Calculated properties

Task: estimate the HSE result for hexagonal W$_5$MoN$_6$ in No. 189.
Answer: calculated bandgap 0.00 eV

Task: estimate the GGA-PBEsol result for hexagonal MoP (shear strain of +3.6% between the [11$\bar{2}$0] and [0001] directions).
Answer: min. optical phonon freq. at Γ (imag. as negative) 378.5 cm^-1

In the lab, ZrSi (phase not stated) shows a formation enthalpy of -35.4 kcal/mol (298 K).
Task: estimate the HSE result for ZrSi in F-43m (remark: doubtful: it includes the strain energy of another functional's geometry).
Answer: heat of formation 0.40 eV atom⁻¹

Task: estimate the HSE result for CN in Pnnm.
Answer: calculated bandgap 5.24 eV

When SnS (Pnma) is measured, the formation enthalpy is -100 kJ/mol (298 K).
Q: What does LDA give for trigonal SnS in No. 156 (remark: doubtful: it relaxed to a cell whose proportions differ from the given one's by over 8%)?
A: The heat of formation is -0.44 eV atom⁻¹.

Task: estimate the LDA result for rhombohedral Ga$_3$B$_2$NAs$_4$ in No. 160.
Answer: average volume per atom 16.2 A^3/atom

Q: What does MACE-MPA-0 (machine-learned potential) give for ZrSbSe in Immm?
A: The bulk modulus B is 68 GPa.

Q: What does LDA give for orthorhombic AgGaSTe in No. 24?
A: The electron effective mass is 0.08 m₀.

Q: What does HSE give for orthorhombic NiZnGe in No. 74?
A: The calculated bandgap is 0.00 eV.

Task: estimate the GGA-PBEsol result for tetragonal Pt$_4$Ni in No. 87.
Answer: electronic density of states near the Fermi level (within about 0.4 eV) 1.545 states/eV per atom, near-E$_F$ spin polarization -15.87 %, largest normal-mode wavenumber at the simulation cell's Brillouin-zone center 204.2 cm^-1 and largest single-site spin moment (m$_{max}$) 0.552 Bohr magnetons

Q: What does HLE16 give for monoclinic BiSbSTeSe in No. 8?
A: The calculated minimum vertical band gap is 0.750 eV.

Q: What does GGA-PBEsol give for tetragonal TiIr$_4$Al$_5$ in No. 123?
A: The electronic density of states near the Fermi level (within about 0.2 eV) is 0.295 states/eV per atom, the shear modulus (VRH average) is 106.5 GPa, the E$_{Hill}$ is 270.9 GPa, the elastic stiffness constant C$_{11}$ is 368.3 GPa, the elastic stiffness constant C$_{12}$ is 112.2 GPa and the elastic stiffness constant C$_{13}$ is 155.5 GPa.